crystal  case  functional  remark  magnitude of the difference between its faces' vacuum levels [eV]
unsupported 6-cation-layer (100) slab cleaved from ferroelectric o-HfO2 (Pca21)  c as the polar axis, uptake of 4 H2O per surface in a 25 Å² cell  LDA on r2SCAN+rVV10 geometries  not checked against measurements; some molecules are loosely bound and turn easily; sensitive to the arrangement of H  0.01
a free-standing (100) film of 6 cation layers cut from β (C2/m) Ga2O3  indexed on a 12.2 × 3.0 × 5.8 Å cell, 2×1 cell, with 2 × (O replaced by NH) on each face per 35 Å² cell  LDA on r2SCAN+rVV10 geometries  not checked against measurements; sensitive to the arrangement of H  0.00